| Compound | Space group | System | Method | Remark | Result |
|---|---|---|---|---|---|
| monoclinic Ge3Si5C6 | Cm, #8 | point defect Si_Ge (q = 0) (next to 2 C), supercell of 42 atoms | TASK | - | DOS within ~0.4 eV of E_F 0.106 states/eV per atom |
| ScB4 | P4/mbm | Zr substituting for Sc, 1 in 8 | r2SCAN+D3(BJ)-ATM | - | DOS within ~0.4 eV of E_F 0.126 states/eV per atom |
| cubic Rh2CuSi | Fm-3m, #225 | point defect Zn_Cu, 1 out of 8 | optB88-vdW | - | DOS within ~0.4 eV of E_F 0.384 states/eV per atom |
| Ca2Zn3InGa4 | C222 | Hf substituting for Ca, 1 in 6 | r2SCAN+SOC | - | DOS within ~0.4 eV of E_F 0.244 states/eV per atom |
| triclinic In2Al4N3P3 | P1, #1 | point defect In_Al (q = 0) (site 1 of 4), supercell of 24 atoms | LDA | - | DOS within ~0.4 eV of E_F 0.122 states/eV per atom |
| trigonal VPt3S8 | P-3m1, #164 | point defect Fe_Pt (site 1 of 2), 1 out of 9 | r2SCAN | doubtful: the run may have ended in a false, metastable or unconverged electronic or spin state | DOS within ~0.4 eV of E_F 0.346 states/eV per atom; near-E_F spin polarization 33.48 %; cell spin magnetic moment 5.064 μ_B; highest spin magnetic moment among all atomic sites 1.748 μ_B |
| ScFe8Al3 | P3m1 | - | r2SCAN+rVV10 | - | DOS within ~0.4 eV of E_F 0.673 states/eV per atom; near-E_F spin polarization -29.42 %; highest spin magnetic moment among all atomic sites 2.524 μ_B |
| hexagonal ZrCu5 | P6/mmm, #191 | point defect Ta_Zr, 1 out of 6 | r2SCAN | - | DOS within ~0.4 eV of E_F 0.665 states/eV per atom |
| tetragonal La2HfRh4Ge3 | P-4m2, #115 | point defect Hf_Rh (q = 0) (site 2 of 3), supercell of 30 atoms | PBEsol | - | DOS within ~0.4 eV of E_F 0.645 states/eV per atom |
| monoclinic W3Mo | C2/m, #12 | point defect Vac_W (q = 0) (site 2 of 3), supercell of 32 atoms | PBEsol | - | DOS within ~0.4 eV of E_F 0.528 states/eV per atom |
| monoclinic SnTiNb2S8 | Cm, #8 | - | optPBE-vdW | - | DOS within ~0.4 eV of E_F 0.381 states/eV per atom |
| monoclinic Sc4CN | P2/m, #10 | - | vdW-DF2 | - | DOS within ~0.4 eV of E_F 0.860 states/eV per atom |
| tetragonal Ca2ZnGa3Al4 | P-4m2, #115 | point defect Al_Ga (q = 0) (4-fold site), supercell of 30 atoms | vdW-DF2 | - | DOS within ~0.4 eV of E_F 0.261 states/eV per atom |
| cubic NbIrCo4 | F-43m, #216 | point defect Vac_Nb (q = 0), supercell of 24 atoms | PBEsol | - | DOS within ~0.4 eV of E_F 1.297 states/eV per atom; near-E_F spin polarization -50.74 %; cell spin magnetic moment 24.87 μ_B; highest spin magnetic moment among all atomic sites 1.574 μ_B |
| tetragonal Nb2Sn | I4/mmm, #139 | - | OFR2 | - | DOS within ~0.4 eV of E_F 0.534 states/eV per atom |
| orthorhombic PbSi3C2Ge2 | Fmm2, #42 | - | LDA | - | DOS within ~0.4 eV of E_F 0.282 states/eV per atom |
| ScAgGa | P-6m2 | Pd substituting for Ag, 25% Pd | LDA | - | DOS within ~0.4 eV of E_F 0.645 states/eV per atom |
| Sc4SiTe3 | P2/c | neutral Sc-on-Te antisite (site 2 of 3), 32-atom cell | HSE06 | - | DOS within ~0.4 eV of E_F 0.441 states/eV per atom |
| tetragonal TiFePt14 | P4/mmm, #123 | - | PBEsol | - | DOS within ~0.4 eV of E_F 1.060 states/eV per atom; near-E_F spin polarization -1.86 %; highest spin magnetic moment among all atomic sites 3.235 μ_B |
| orthorhombic TaNi2 | Fmmm, #69 | - | r2SCAN | - | DOS within ~0.4 eV of E_F 0.429 states/eV per atom |
| Sr2Rh5Ge4 | Fmmm | Sb substituting for Ge, 1 in 12 | vdW-DF3-opt1 | - | DOS within ~0.4 eV of E_F 0.389 states/eV per atom |
| Ba3Sc2O7 | I4/mmm | - | HSE06 | - | DOS within ~0.4 eV of E_F 0.752 states/eV per atom |
| monoclinic Sn3Ge2 | Cm, #8 | point defect In_Sn (site 6 of 6), 1 out of 18 | HSE06 | - | DOS within ~0.4 eV of E_F 0.394 states/eV per atom |
| Mo2SiGe3 | Cm | - | PBEsol | - | DOS within ~0.4 eV of E_F 0.211 states/eV per atom |